We ran MACE-MPA-0 (machine-learned potential) on Hf5ZrO6 in P-6 and found that its V/N is 13 Å3/atom. When the neutral point defect v_Mo (next to 2 S, 2 Se and 2 Te) in Mo3S3Se2Te in P1 (36-atom cell, μi = μi(pure element)) is calculated with r2SCAN+D3(BJ), the energy of formation is 5.3 eV. We ran HSE06 on the point defect Na_W in tungsten (site fraction 1/32) and found that its substitution energy is 4.3 eV. When PdNi2 in Immm is calculated with EAM (force field), the GH is 50.90 GPa, the VRH-averaged elastic modulus E is 137.0 GPa and the Poisson's ratio from the Hill-averaged bulk and shear moduli is 0.345. When Zr2InSn in P4/mmm is calculated with r2SCAN+SOC, the near-Fermi-level density of states (DOS, window half-width ≈ 0.4 eV) is 0.502 states/eV per atom. We ran SG4 on Ca6Zn5Ga(010) in Cmmm (7.6 Å thick film) and found that its WF is 3.0 eV. We ran SevenNet-0 (machine-learned potential) on Nb4MoGe3 in I4/mcm and found that its bulk modulus is 176 GPa. When Ca4Zn3Sn(10-10) in R-3m (4.5 Å thick film) is calculated with r2SCAN, the average nearest-neighbor distance is 2.931 angstrom, the slab thickness d between the centres of the outermost atoms is 3.505 angstrom and the minimum interatomic distance is 2.609 angstrom.